[DFT (PBEsol)] InAuSb2 [P3m1]: elastic constant C44 = 8.42 GPa
[SevenNet-l3i5 (machine-learned potential)] Ag4AuZr [P6/mmm, #191]: elastic constant C44 = 10.58 GPa, ν_VRH = 0.383, longitudinal acoustic velocity (polycrystalline average) = 3.404 km/s, polycrystalline transverse sound velocity = 1.480 km/s, Debye temperature (elastic) = 186.2 K
[SevenNet-l3i5 (machine-learned potential)] WPt2Cu [P4/mmm] (remark: doubtful: it relaxed to a cell whose proportions differ from the given one's by over 8%): elastic constant C44 = 86.59 GPa, ν_VRH = 0.330, longitudinal acoustic velocity (polycrystalline average) = 4.310 km/s, polycrystalline transverse sound velocity = 2.173 km/s, Debye temperature (elastic) = 295.2 K
[PET-OMAD-S (machine-learned potential)] Ga3Ir2Mg3Rh [P-62m, #189]: elastic constant C44 = 57.62 GPa, ν_VRH = 0.336, longitudinal acoustic velocity (polycrystalline average) = 4.512 km/s, polycrystalline transverse sound velocity = 2.241 km/s, Debye temperature (elastic) = 301.3 K
[SevenNet-l3i5 (machine-learned potential)] Ni2YZn [R-3m, #166]: elastic constant C44 = 25.18 GPa, ν_VRH = 0.349, longitudinal acoustic velocity (polycrystalline average) = 4.675 km/s, polycrystalline transverse sound velocity = 2.250 km/s, Debye temperature (elastic) = 293.3 K
[PET-OMat-S (machine-learned potential)] AuFeP2Sr2 [P-6m2, #187] (remark: not the ground state): elastic constant C44 = 28.93 GPa, ν_VRH = 0.232, longitudinal acoustic velocity (polycrystalline average) = 3.986 km/s, polycrystalline transverse sound velocity = 2.354 km/s, Debye temperature (elastic) = 274.5 K
[SevenNet-l3i5 (machine-learned potential)] CaLa2Te3 [P-3m1]: elastic constant C44 = 26.45 GPa, ν_VRH = 0.336, longitudinal acoustic velocity (polycrystalline average) = 3.131 km/s, polycrystalline transverse sound velocity = 1.555 km/s, Debye temperature (elastic) = 160.5 K
[PET-OMat-S+D3(BJ) (machine-learned potential)] AgPSn [R3m, #160]: elastic constant C44 = 1.60 GPa, ν_VRH = 0.378
[MACE-MPA-0 (machine-learned potential)] AgNi4Zn5 [P4/mmm, #123]: elastic constant C44 = 75.26 GPa, ν_VRH = 0.375, longitudinal acoustic velocity (polycrystalline average) = 4.352 km/s, polycrystalline transverse sound velocity = 1.946 km/s, Debye temperature (elastic) = 278.9 K
[MACE-MPA-0 (machine-learned potential)] AgCu2Ni [P4mm, #99]: elastic constant C44 = 71.11 GPa, ν_VRH = 0.338, longitudinal acoustic velocity (polycrystalline average) = 4.493 km/s, polycrystalline transverse sound velocity = 2.224 km/s, Debye temperature (elastic) = 314.0 K
[DFT-LDA] Ga3AlAs2Sb2 [P3m1]: elastic constant C44 = 29.91 GPa, ν_VRH = 0.260, Vickers hardness HV from an empirical formula = 5.457 GPa, longitudinal acoustic velocity (polycrystalline average) = 4.618 km/s, polycrystalline transverse sound velocity = 2.630 km/s, Debye temperature (elastic) = 297.6 K
[PET-OMAD-S (machine-learned potential)] As4BePb2Zn [I-42m, #121]: elastic constant C44 = 33.95 GPa, ν_VRH = 0.306, longitudinal acoustic velocity (polycrystalline average) = 3.660 km/s, polycrystalline transverse sound velocity = 1.935 km/s, Debye temperature (elastic) = 221.2 K